DFT results

[DFT (r2SCAN)] LaRhO3 in Pnma, (001) surface, ending in 2 O over O: energy of the lowest unoccupied surface state below the CBM = 0.30 eV, mean in-plane tensile surface stress = 1.0 N/m
[r²SCAN+rVV10 with HSE06 band edges] K2Te3 in Pnma, Te vacancy, site 4c at 0.24 0.25 0.79 (remark: further charges may be stable): PL FWHM (300 K, hole capture, initial charge -2) = 0.32 eV
[DFT (r2SCAN)] CrMnIr2 in P4/mmm, (001) surface, ending in CrMn over 2 Ir: work function = 4.31 eV
[r²SCAN+rVV10 with HSE06 band edges] orthorhombic BaCaMgAsP in No. 36, O substituting for P (O_{P}): (1+/0) thermodynamic transition level above the valence band edge = 1.18 eV, (1+/0) thermodynamic transition level below the conduction band edge = 0.14 eV
[r²SCAN+U] rhombohedral CrTa3(PO4)6 in No. 146: net magnetic moment μ = 0.09 μB/atom
[DFT (r2SCAN)] ZnGe(As1−xPx)2 (x = 0.75) in No. 122, substitutionally disordered alloy: atomic volume = 20.5 Å3/atom
[DFT (r2SCAN)] cubic Pt7Cu in No. 225, W at infinite dilution (remark: it replaces Pt; with a chemical potential of -0.02 eV for the replaced atom): solution energy referenced to the solute's elemental chemical potential = -1.81 eV
[DFT (r2SCAN)] Cu2ZnSi0.75Ge0.25S4 in No. 31, substitutionally disordered alloy: mixing energy = 0.6 meV atom⁻¹, interaction parameter Ω = 0.027 eV per shared site, crystallographic density Dx = 4.13 g/cm^3, excess volume relative to Vegard's law = 0.0 %